Crystal  Space group  Case  Functional  Remark  Initial-state ΔBE(N 1s) vs. defect-free crystal (single atom at r = 1.3 Å from defect center) [eV]  Initial-state ΔBE(N 1s) vs. defect-free crystal (single atom at r = 1.5 Å from defect center) [eV]  Initial-state ΔBE(N 1s) vs. defect-free crystal (single atom at r = 2.1 Å from defect center) [eV]  Initial-state ΔBE(N 1s) vs. defect-free crystal (single atom at r = 2.7 Å from defect center) [eV]  Initial-state ΔBE(N 1s) vs. defect-free crystal (single atom at r = 2.8 Å from defect center) [eV]  Initial-state ΔBE(N 1s) vs. defect-free crystal (single atom at r = 3.0 Å from defect center) [eV]
h-BN  P63/mmc  vacancy of B next to interstitial H, at the measured lattice, charge -2  DFT (r2SCAN)  such values missed their lab check  -2.59  -4.20  -2.99  -1.88  -1.55  -2.25